First-principles data

crystal & space group & case & theory & theoretical smallest valence-to-conduction band gap at the same k-point [eV] \\
\hline
KSbTe2 & C2/c & - & DSH & 1.792 \\
CaCdSe2 & R-3m & on the lattice of CaMgSe2 & AM05 & 2.105 \\
RbNa2H3 & Immm, no. 71 & - & r²SCAN0 & 5.141 \\
BaTa2As2O11 & R-3m & +2.4% biaxial strain in the (11-20) plane & r2SCAN meta-GGA & 3.245 \\